HSE06 run on BaSrCuGe (space group R3m) finished: formation energy = -0.39 eV/atom
LDA run on zinc gallate (space group Cmcm) (remark: doubtful: it includes the strain energy of another functional's geometry) finished: formation energy = -1.95 eV/atom
r2SCAN+rVV10 run on Mo2Nb2Se5Te3 (space group P3m1) finished: formation energy = -0.67 eV/atom
r2SCAN run on calcium iridium aluminum silicide CaIrAl4Si2 (space group P4/mmm) finished: formation energy = -0.60 eV/atom
PBEsol run on Ta-V-Rh compound Ta3VRh4 (space group I4/mmm) finished: formation energy = -0.44 eV/atom
HSE06 run on Ta-Sn compound TaSn2 (space group I4/mcm) (remark: doubtful: it includes the strain energy of another functional's geometry) finished: formation energy = -0.02 eV/atom
r2SCAN run on Hf-Mn-Rh compound Hf2MnRh (space group P4/mmm) finished: formation energy = -0.55 eV/atom
LDA run on hafnium titanium selenide Hf2TiSe6 (space group R-3) (remark: doubtful: it includes the strain energy of another functional's geometry) finished: formation energy = -1.24 eV/atom